We ran PBEsol on the lead bismuth sulfide PbBi₂S₄ (space group R3̄m) and found that its ρ is 6.95 g/cm3. As measured, PbBi2S4 (galenabismuthite, Pnma) has a density of 7.04 g/cm³ (298 K). When CdSb₂Br₂ (space group R3̄m) is calculated with r2SCAN+rVV10, the ρ is 5.31 g/cm3, the ΔE vs. competing phases is 40 meV atom⁻¹ and the cohesive energy of the solid is 2.54 eV per atom. When the Zr-Ni-Zn compound ZrNi₂Zn (space group Fm3̄m) is calculated with r²SCAN, the ρ is 8.22 g/cm3, the ΔE vs. competing phases is 39 meV atom⁻¹, the cohesive energy of the solid is 4.51 eV per atom and the density of states at the Fermi level is 0.65 per eV per atom. When the strontium arsenide SrAs (space group R3̄m) is calculated with r2SCAN+rVV10, the ρ is 4.41 g/cm3, the cohesive energy of the solid is 3.76 eV per atom and the density of states at the Fermi level is 0.195 per eV per atom. When NaAsS2 (space group P21/c) is calculated with r2SCAN+rVV10, the ρ is 2.96 g/cm3 and the cohesive energy of the solid is 3.30 eV per atom. In the lab, NaAsS2 (P21/c) shows a density of 2.86 g/cm³ (monoclinic, directly measured density). When K2CO3 (space group P21/c) is calculated with r²SCAN, the ρ is 2.47 g/cm3, the ΔE vs. competing phases is -274 meV atom⁻¹ and the cohesive energy of the solid is 4.89 eV per atom. Experimentally, it has a density of 2.43 g/cm³ (298 K). We ran r²SCAN on the strontium iridium phosphide SrIrP (space group P2₁3) and found that its ρ is 8.09 g/cm3, its ΔE vs. competing phases is -147 meV atom⁻¹, its cohesive energy of the solid is 5.23 eV per atom and its density of states at the Fermi level is 0.21 per eV per atom. When the thorium platinum germanide ThPtGe (space group P6₃mc) is calculated with r²SCAN, the ρ is 12.66 g/cm3, the cohesive energy of the solid is 6.37 eV per atom and the density of states at the Fermi level is 0.218 per eV per atom. When sodium antimony disulfide (NaSbS₂) (space group P2/c) is calculated with r²SCAN, the ρ is 3.64 g/cm3, the ΔE vs. competing phases is 56 meV atom⁻¹ and the cohesive energy of the solid is 3.13 eV per atom. Experiment gives NaSbS2 (β, NaCl type, high-temperature modification, Fm-3m) a density of 3.6 g/cm³ (X-ray density). We ran r2SCAN+rVV10 on Ca₂H₃Br (space group P3̄m1) and found that its ρ is 3.06 g/cm3, its ΔE vs. competing phases is 9 meV atom⁻¹ and its cohesive energy of the solid is 3.27 eV per atom. When Na2BeB2O5 (space group C2) is calculated with r²SCAN, the ρ is 2.24 g/cm3 and the cohesive energy of the solid is 5.71 eV per atom. When the lithium vanadium gold hydride Li₂V₈Au₃H₇ (space group I4mm) is calculated with PBEsol, the ρ is 8.79 g/cm3 and the density of states at the Fermi level is 0.54 per eV per atom. When the Ba-Mg-Pt compound BaMg₂Pt₂ (space group I4/mmm) is calculated with PBE, the ρ is 8.24 g/cm3, the ΔE vs. competing phases is -15 meV atom⁻¹, the cohesive energy of the solid is 3.96 eV per atom and the density of states at the Fermi level is 0.38 per eV per atom. When the titanium technetium hydride TiTcH (space group P4/mmm) is calculated with r²SCAN, the ρ is 7.45 g/cm3, the ΔE vs. competing phases is 135 meV atom⁻¹, the cohesive energy of the solid is 4.77 eV per atom and the density of states at the Fermi level is 0.33 per eV per atom. We ran PBE on the Li-La-Bi compound Li₄LaBi₃ (space group P4/mmm) and found that its ρ is 6.50 g/cm3, its ΔE vs. competing phases is 92 meV atom⁻¹, its cohesive energy of the solid is 2.85 eV per atom and its density of states at the Fermi level is 0.18 per eV per atom. When silver metaphosphate (AgPO₃) (space group C222₁) (spin polarisation off) is calculated with r2SCAN+rVV10, the ρ is 4.17 g/cm3 and the cohesive energy of the solid is 4.74 eV per atom. When LaSb2O4Cl (space group P4/mmm) is calculated with r²SCAN, the ρ is 5.98 g/cm3, the ΔE vs. competing phases is 96 meV atom⁻¹ and the cohesive energy of the solid is 4.83 eV per atom. We ran PBE on the barium gold germanide BaAu₃Ge (space group I4mm) and found that its ρ is 11.03 g/cm3, its ΔE vs. competing phases is 20 meV atom⁻¹, its cohesive energy of the solid is 3.48 eV per atom and its density of states at the Fermi level is 0.47 per eV per atom. When Ba3GaS4Br (space group I4/mcm) is calculated with r2SCAN+rVV10, the ρ is 4.66 g/cm3, the ΔE vs. competing phases is 26 meV atom⁻¹ and the cohesive energy of the solid is 4.71 eV per atom. When the barium platinum carbide BaPtC₃ (space group P6/mmm) is calculated with r²SCAN, the ρ is 7.50 g/cm3, the cohesive energy of the solid is 6.49 eV per atom and the density of states at the Fermi level is 0.313 per eV per atom. We ran r²SCAN on Ra₂IBrF₂ (space group P4mm) and found that its ρ is 6.46 g/cm3, its ΔE vs. competing phases is 9 meV atom⁻¹ and its cohesive energy of the solid is 4.46 eV per atom. We ran r²SCAN on the strontium tungsten oxide Sr₃W₂O₉ (space group C2/c) and found that its ρ is 7.11 g/cm3, its ΔE vs. competing phases is 17 meV atom⁻¹ and its cohesive energy of the solid is 6.26 eV per atom. We ran PBEsol on the calcium lead gold oxide CaPb₂AuO₆ (space group Cmmm) and found that its ρ is 8.47 g/cm3 and its density of states at the Fermi level is 0.16 per eV per atom. We ran r²SCAN on the nickel thallium selenide Ni₃Tl₂Se₂ (space group R3̄m) and found that its ρ is 9.44 g/cm3, its ΔE vs. competing phases is 63 meV atom⁻¹, its cohesive energy of the solid is 3.55 eV per atom and its density of states at the Fermi level is 0.41 per eV per atom.